Cd3HgS2Se2 (Cm, monoclinic) was studied in GLLB-SC, where its hole effective mass (harmonic mean over directions) equals 0.301 m₀.

the sodium vanadium oxide NaV2O5 (Pmmn, orthorhombic) (under 12 GPa) was studied in r²SCAN, where its maximum spin magnetic moment on a single atom equals 0.569 μ_B.